Calculated properties

[PBEsol] polar orthorhombic HfO2 with Ti substituting for 25% of the cations, stress-free, one SQS (Hf24Ti8O64), homogeneous switching, polar layers become spacers and spacers become polar (remark: the same calculation in r2SCAN+rVV10 missed its lab check; real films switch at far lower fields): intrinsic coercive field from max. dE/dP along the path, forward switching = 9.1 MV/cm, E_c (intrinsic, max. path slope, backward) = 11.8 MV/cm
[harmonic transition-state theory on optB88-vdW//rev-vdW-DF2] the reaction TiCpN* → TiN* + (Cp)* on N/Ti-terminated TiN(100) (remark: the same calculation in rev-vdW-DF2 missed its lab check on barriers): base-10 logarithm of the forward reaction rate constant in s⁻¹ at 200 °C = -3.0, base-10 logarithm of the forward reaction rate constant in s⁻¹ at 300 °C = -0.2, base-10 logarithm of the forward reaction rate constant in s⁻¹ at 400 °C = 1.8, log10 of the backward rate constant in site⁻¹ s⁻¹ at 300 °C and unit coverages = 11.5
[r2SCAN+rVV10] one Al atom on free-standing monolayer 1H-MoSe2 with a vacancy of one Mo and three of its Se neighbours (cut from the upper face), at the transition state for passing through: distortion energy of the sheet = 1.00 eV
[r2SCAN+rVV10] wurtzite AlN with Ca on 4.17% of the cation sites and Ge on 4.17% of the cation sites, stress-free, one quasi-random Al44Ca2Ge2N48 cell (remark: the same calculation in HSE06 missed its lab check): calculated E_gap (counting any defect levels) = 3.91 eV
[transition-state theory on r2SCAN+rVV10] hydrogenated amorphous silicon nitride (SiN:H) with 20% H (modelled as Si44N62H26), reaction Si-H + CH3OH → Si-OCH3 + H2 of one molecule with one Si-H bond, at one 1.47 Å bond picked for a low transition state, with the attacked Si bonded to 1 H and 3 N, and the leaving H to 1 Si (remark: not checked against measurements; the glass is a bond-switching model; no tunnelling or back reaction): log10 of the pre-exponential factor in s⁻¹ at 900 °C, including the zero-point contribution = 12.6
[ωB97M-V//ωB97X-D3(BJ)] gas-phase dissociation ZnMe(OCH2CF3)⁻ → ZnMe⁻ + OCH2CF3 (remark: not checked against measurements): dissociation energy at 0 K = 3.32 eV
[r2SCAN+rVV10] unsupported 16-cation-layer (101) slab cleaved from ferroelectric o-Hf0.5Zr0.5O2 (Pca21), bare faces, alternately stacked Hf and Zr planes, polar direction parallel to c (remark: not checked against measurements; it may have no barrier to the lower form; only metastable): avg. bond length (cation layer no. 13 from the +P surface) = 2.123 Å, avg. bond length (cation layer no. 14 from the +P surface) = 2.130 Å, avg. bond length (cation layer no. 15 from the +P surface) = 2.107 Å, avg. bond length (cation layer no. 16 from the +P surface) = 2.060 Å
[scalar-relativistic r2SCAN] isolated neutral Na–Pd diatomic system, lowest-energy spin-unrestricted solution found: ⟨S^2⟩ at 1.8 Å separation = 0.76, ⟨S^2⟩ at 2 Å separation = 0.77, ⟨S^2⟩ at 2.2 Å separation = 0.77
[r2SCAN + Kubo-Greenwood on PBEsol geometries] Ru80O20 in the amorphous state, generated by the melt-quench method, ionic motion neglected (remark: this method missed its lab check on glasses; a learned potential made the glass): zero-temperature resistivity = 127 micro-ohm cm
[transition-state theory on r2SCAN+rVV10] a-Al2O3 slab with 7.2 surface OH per nm², MoOCl4 adsorbed on a full inhibitor layer of acetylacetone (enol) (bound by Hacac + OH* → C5H7O2* + H2O; 3.6 per nm²), 1.11 nm² supercell, gas pressure 10 Pa (remark: not checked against measurements; one patch of a glass that a learned potential made; the adsorbed precursor is ionized, so this holds only at about one per cell; the slab has a lower form; with estimated vibrations): log₁₀ of the equilibrium fractional surface coverage of the undissociated molecule at 400 °C, reactions excluded = -6.6
[r2SCAN] bcc Mo Σ5 (210)[001] symmetrical tilt grain boundary containing Al, Mo-site substitution, solute areal density 1.13 nm⁻²: d_min(Al-Mo) = 2.55 Å, net Bader charge of the Al solute atom = 1.36 e, expansion normal to the boundary relative to the clean boundary = -0.01 Å
[r2SCAN+rVV10] atomic H adsorbed on bare anatase TiO2(001), surface coverage 0.78 /nm² (remark: not checked against measurements; a self-trapped state could be lower; the gap nearly closes, so it's sensitive to the cell and method; the real surface's reconstruction is left out): adsorbate binding energy E_b (more negative = stronger binding) = -2.88 eV, energy of adsorption from half an isolated H2 molecule = -0.55 eV